We ran HSE06 on Fe on Ga's site next to Sn on Ga's site in beta-Ga2O3 [C2/m] (in its lowest form at each charge) (remark: not checked against measurements) and found that its relaxation volume (charge +1, Fermi level at the valence band top) is 8.0 Å³ and its relaxation volume (charge +1, Fermi level at the conduction band bottom) is 15.4 Å³.

When vanadium (V, which isn't a vacancy) on Ta's site next to a vacancy of Ta in Ta [Im-3m] (in the lowest form on its migration path) is calculated with PBEsol (remark: a rival form or path lies close; this method missed its lab check), the relaxation volume is -12.4 Å³.

We ran HSE06 on the complex formed by a C-on-Si antisite and B on the Si site (C_{Si}–B_{Si}) in β-SiC (in its lowest form at each charge) (remark: not checked against measurements) and found that its relaxation volume (charge 0) is -13.6 Å³, its slope of the formation energy with tensile biaxial strain in the (001) plane (charge 0, minimum over orientations) is 221 meV/%, its slope of the formation energy with tensile biaxial strain in the (001) plane (charge 0, maximum over orientations) is 282 meV/%, its slope of the formation energy with tensile strain under uniaxial stress along [110] (charge 0, minimum over orientations) is 71 meV/% and its slope of the formation energy with tensile strain under uniaxial stress along [110] (charge 0, maximum over orientations) is 179 meV/%.

When the complex formed by Mg on the Hf site and La on the Hf site (Mg_{Hf}–La_{Hf}) in HfO₂ [Pca2₁] (in its lowest form at each charge) is calculated with DD-r2SCAN (remark: not checked against measurements), the relaxation volume (charge 0) is 12.9 Å³.